Task: estimate the r2SCAN+D3(BJ) result for hexagonal HfZr₅O₆ (P6̄2m, no. 189).
Answer: volume 12.7 Å3/atom

Task: estimate the GGA-PBEsol result for Co5Cu (P2/m) (+3% biaxial strain in the (010) plane).
Answer: a-axis lattice constant 4.406 Å, unit-cell parameter b 2.407 Å, c-axis lattice parameter 6.201 Å, density 9.045 g/cm3, mean nearest-neighbour (NN) spacing 2.407 Å and distance from cobalt to the closest atom in its first coordination shell 2.407 Å

Q: What does GGA-PBEsol give for monoclinic Cs₂GeBr₃Cl₂I (Cm, no. 8)?
A: The calculated E_gap is 0.52 eV.

Q: What does PBEsol+D3(BJ) give for C34H16 (P21/c)?
A: The harmonic mean of the directional hole effective masses is 3.126 mₑ.

Q: What does PBEsol+D3(BJ) give for a two-dimensional (2D) nanosheet of AgSbGa₂S₅ (biaxial in-plane strain ε = +2%) (remark: doubtful)?
A: The strain-induced change in total energy is 4.725 meV per atom.

Task: estimate the rVV10 result for C4H4N6S5 (P21/c).
Answer: volume 12.6 Å3/atom

Q: What does GGA-PBEsol give for tetragonal Ag₄Ir₅ (I4/mmm, no. 139)?
A: The volume is 15.1 Å3/atom.

Task: estimate the PET-OMAD-S (machine-learned potential) result for Ge2Sn9C5 (R3m).
Answer: lowest q = 0 optical phonon frequency ν_opt (minus sign if imaginary) -32.61 cm-1

Task: estimate the HSE result for orthorhombic SnGe₁₁ (C222, no. 21) (biaxially strained by -1.5% in the (010) plane).
Answer: calculated smallest direct gap 0.516 eV

Q: What does GGA-PBEsol give for cubic RhCoAl₂ (Fm3̄m, no. 225)?
A: The volume is 12.3 Å3/atom.

Task: estimate the r²SCAN result for Ra2LaOsO6 (Fm-3m).
Answer: volume 16.4 Å3/atom

Q: What does GGA-PBEsol give for tetragonal Mg₃Lu₄Al (P4/mmm, no. 123) (+2.4% biaxial strain in (001), no Poisson relaxation)?
A: The calculated E_gap is 0.00 eV.

Q: What does HSE give for monoclinic PbSnMgSe₃ (P2₁/m, no. 11)?
A: The calculated smallest direct gap is 1.633 eV.

Task: estimate the BEEF-vdW result for LaInZnTe3 (Cmcm).
Answer: effective mass of electrons 0.46 mₑ

Q: What does optB88-vdW give for AuF2 (Cmce)?
A: The volume is 15.5 Å3/atom.

Q: What does SCAN+rVV10 give for LiLaPt2Al2 (P-3m1)?
A: The calculated E_gap is 0.00 eV.

Q: What does PBEsol0 give for monoclinic Ba₂La₂O₅ (P2₁/c, no. 14)?
A: The calculated E_gap is 5.94 eV.

Q: What does rev-vdW-DF2 give for trigonal TiNb₂S₂Se₄ (P3m1, no. 156)?
A: The 589 nm reflectivity is 32.92 %, the refractive index at 589 nm is 3.495, the k at 589 nm is 0.797, the refractive index at 193 nm is 1.320 and the k at 193 nm is 1.800.

Q: What does r²SCAN give for vacancy-ordered double perovskite Rb₂SeBr₆ (uniaxial [111] strain of +2.4%)?
A: The volume is 33.8 Å3/atom.

Q: What does GGA-PBEsol give for orthorhombic CsMg₃CdP₃ (Pmm2, no. 25)?
A: The bulk modulus B is 32 GPa.

Task: estimate the LDA result for hexagonal CoReAs₂ (P6₃/mmc, no. 194).
Answer: formation energy from the elements 0.02 eV per atom

Q: What does SOGGA give for tetragonal Zr₄Ti₄CdAg₃ (I4mm, no. 107)?
A: The density of states within about 0.4 eV of the Fermi energy is 0.915 states/eV per atom.

Task: estimate the LDA result for trigonal Nb₂SSe₃ (P3m1, no. 156).
Answer: formation energy from the elements -0.98 eV per atom

Q: What does evGW0@r2SCAN give for monoclinic InGeS₃ (C2/m, no. 12) (P = 0.5 GPa)?
A: The calculated E_gap is 1.98 eV.

Q: What does PET-OMat-S (machine-learned potential) give for tetragonal CoPtSi (P4/nmm, no. 129)?
A: The G_Hill is 63.18 GPa, the aggregate Young's modulus Y (VRH) is 172.2 GPa, the second-order elastic constant C11 is 298.8 GPa, the second-order elastic constant C12 is 130.2 GPa, the second-order elastic constant C13 is 171.5 GPa and the second-order elastic constant C33 is 369.0 GPa.

Q: What does HSE give for Rh4Cu2In2BC (I4/mmm)?
A: The density of states within about 0.2 eV of the Fermi energy is 0.185 states/eV per atom.

Q: What does r2SCAN-L give for V3Ir3Ge2Si (P-62m)?
A: The calculated E_gap is 0.00 eV.

Task: estimate the PET-OMat-S (machine-learned potential) result for hexagonal PtMo₂Se₂Te₄ (P6̄m2, no. 187) (remark: doubtful: it includes the strain energy of another functional's geometry).
Answer: formation energy from the elements -0.17 eV per atom

Task: estimate the HSE result for Mn3Sn2 (Pnma) (-1.5% biaxial strain in the (001) plane) (remark: doubtful).
Answer: volume 20.3 Å3/atom

Q: What does r2SCAN+SOC give for D022-type trinickel aluminide?
A: The density of states within about 0.2 eV of the Fermi energy is 1.228 states/eV per atom.

Task: estimate the GGA-PBEsol result for FeBi2F8 (C2/m).
Answer: bulk modulus B 74 GPa

Task: estimate the r2SCAN+rVV10 result for orthorhombic Ir₆GaAl₅ (Cmmm, no. 65).
Answer: density of states within about 0.4 eV of the Fermi energy 0.330 states/eV per atom